DFT results

compound  case  theory  remark  titanium segregation energy E_seg (zero at mid-film, negative = more stable) [eV per Ti]
M-phase (P21/c) HfO2 (001) film with 6 layers of metal ions and vacuum on both sides  2×1 cell, bare, doped with 1 Ti for Hf per 53 Å² cell, dopants in the second cation layer  one-shot HSE06 on r2SCAN+rVV10 orbitals and geometries  the same calculation in r2SCAN+rVV10 missed its lab check  -0.170
free-standing (001) slab of polar orthorhombic (Pca21) ZrO2 with 6 cation layers  polar axis c, 1×2 cell, with 2 × (OH⁻ added on the positive face and H⁺ added on the negative face), doped with 1 Ti for Zr per 53 Å² cell, dopants in the outermost cation layer at the polarization's positive face  r2SCAN+rVV10  this method missed its lab check  -0.950